{"formula": "Cu3Au-type PaIr₃ (211)", "xc": "r2SCAN", "electron work function [eV]": 4.1}
{"formula": "Cu2 In1 S3", "sg": "Cc", "xc": "r2SCAN", "bulk modulus [GPa]": 78}
{"formula": "Al1 Cu1 S1 Se1", "sg": "I2₁2₁2₁", "xc": "r2SCAN with independent particles and HSE06's gap, at 589 nm", "birefringence at 589 nm (if below the direct band gap)": 0.005, "sub-direct-gap refractive index n(589 nm)": 2.59}
{"formula": "Al1 In1 N2 Ti4", "sg": "P3̄m1", "xc": "r2SCAN+rVV10", "G-modulus [GPa]": 119, "Young's modulus [GPa]": 288}
{"formula": "Ca2AgTaO6", "sg": "P21/m", "xc": "HSE06 with spin-orbit coupling where it matters, averaged at 300 K, over all directions", "direction-averaged hole mass from HSE06 [m₀]": 1.55}
{"formula": "double perovskite Sr₂NiWO₆", "sg": "I4/m", "xc": "r2SCAN", "ΔE_f [eV/atom]": -2.6}
{"formula": "rhombohedral DyOF", "xc": "HSE06+D3", "remark": "4f levels left out", "theoretical lowest direct bandgap [eV]": 6.70}
{"formula": "Mg1 O5 Te2", "sg": "Pbcn", "xc": "r2SCANh, of the electrons alone, at long wavelengths", "n_max − n_min": 0.116, "optical refractive index": 1.988}
{"formula": "As1 K1 O3", "sg": "P1̄", "xc": "r2SCAN", "ρ_calc [g/cm3]": 3.06, "formation energy with respect to competing phases [meV atom⁻¹]": -20, "E_coh [eV/atom]": 4.12}
{"formula": "In1 N1 Ti2", "sg": "P6₃/mmc", "xc": "r2SCAN", "imaginary part of the interband dielectric function averaged over 800–2500 nm": 29.1, "mean absorption cross section per unit volume of a small sphere in water at wavelengths from 700 to 1350 nm [μm² per μm³]": 4.8, "mean absorption cross section per unit volume of a small sphere in water at wavelengths from 400 to 700 nm [μm² per μm³]": 14.9}
{"formula": "YNiGa4", "sg": "Cmcm", "xc": "r2SCAN", "ρ_calc [g/cm3]": 7.02, "formation energy with respect to competing phases [meV atom⁻¹]": 8, "E_coh [eV/atom]": 3.92, "DOS at E_F [per eV per atom]": 0.30}
{"formula": "S1 Se3 Zn4 (112̄3)", "sg": "R3m", "xc": "r2SCAN+rVV10", "surface energy σ [J/m²]": 0.7}
{"formula": "Ag1 Al2 Pr1 (022̄1)", "sg": "R3̄m", "xc": "r2SCAN", "electron work function [eV]": 3.5}
{"formula": "HfPt3", "sg": "Pmmn", "xc": "linear response in r2SCAN", "r2SCAN electron-phonon coupling strength": 0.18}
{"formula": "Cd1 Mg1", "sg": "Pmma", "xc": "r2SCAN+rVV10", "a-axis plasma energy ħω_p [eV]": 6.64, "ω_p (E ∥ b) [eV]": 7.33, "plasma frequency for light polarized along c [eV]": 6.08, "plasma frequency maximized over polarization directions [eV]": 7.33}
{"formula": "MnCoGe4", "sg": "I4/m", "xc": "r2SCAN", "bulk modulus [GPa]": 100}
{"formula": "alpha-NaVO₃", "xc": "the Bethe-Salpeter equation for an X-ray absorption spectrum (on r2SCAN's bands)", "remark": "at one of O's 3 sites", "BSE absorption cross-section at the first O K-edge peak [Mb]": 2.72}
{"formula": "Tl2P2S6", "sg": "Immm", "xc": "strained cells' levels (r2SCAN, without spin-orbit coupling)", "hole deformation potential Ξ_h [eV]": 1.2}
{"formula": "Cd1 In1 P1 Se1", "sg": "R3m", "case": "temperature: 300, grain: 50", "xc": "r2SCAN", "phonon thermal conductivity along the c axis at 300 K from r2SCAN Boltzmann transport calculations [W m⁻¹ K⁻¹]": 9.89}
{"formula": "Gd4 O4 Se3", "sg": "Amm2", "xc": "r2SCAN", "maximum local magnetic moment [μB]": 6.86, "J_s [T]": 0.00, "energy advantage of parallel spin alignment over the best alternative arrangement [meV per magnetic atom]": -6}
{"formula": "Os2NbGa", "sg": "Fm-3m", "xc": "the Boltzmann equation for a metal (on r2SCAN's electron-phonon coupling, with PBEsol's spin-orbit correction)", "electron MFP at 300 K (r²SCAN, incl. SOC correction if any) [nm]": 26.0, "resistivity due to phonon scattering at 300 K, calculated with the r2SCAN functional and any correction for spin-orbit interaction [micro-ohm cm]": 32.96, "ρ(300 K) for 8 nm × 8 nm wire (r2SCAN, SOC-corrected where applicable) [micro-ohm cm]": 131.3, "r2SCAN Drude scattering time τ of electrons at 300 K, including any SOC correction [fs]": 50.2, "resistivity along the most resistive direction divided by that along the least resistive (r²SCAN, any spin-orbit correction included)": 1.00, "ρ_ph(300 K) along the best-conducting direction (r2SCAN, SOC-corrected where applicable) [micro-ohm cm]": 32.96}
{"formula": "InGa2S4", "sg": "Fd-3m", "xc": "r2SCAN", "G-modulus [GPa]": 12.6, "Young's modulus [GPa]": 35.7}
{"formula": "In1 Ni2 Sc4 Si4", "sg": "C2/m", "xc": "isotropic Eliashberg theory in PBEsol", "isotropic Eliashberg T_c [K]": 0.0}
{"formula": "Ta5 W3 (102)", "sg": "P4/mmm", "xc": "r2SCAN+rVV10", "electron work function [eV]": 4.2}